Simulation summary

Task: estimate the r²SCAN+rVV10 result for hexagonal SnAsSe3 (space group P63mc).
Answer: reflectivity at 450 nm 50 %, reflectivity at 550 nm 52 %, reflectivity at 633 nm 54 % and reflectivity at 650 nm 55 %

Task: estimate the r²SCAN result for tetragonal Ag2MnSiS4 (space group I-42m).
Answer: m* of holes parallel to the (001) plane 1.5 m₀ and hole mass parallel to the c-axis 6.7 m₀

Task: estimate the r²SCAN result for monoclinic MgHf2Au6 (space group C2/m).
Answer: L* 74, a* coordinate in CIELAB color space 0.00, CIELAB b* (+ yellow, − blue) -1 and CIELAB chroma 1

Task: estimate the r²SCAN result for hexagonal ordered ScTe0.5Se0.5 (space group P-6m2).
Answer: ε′(633 nm) -0.63 and imaginary part of the dielectric constant at a wavelength of 633 nm 5.1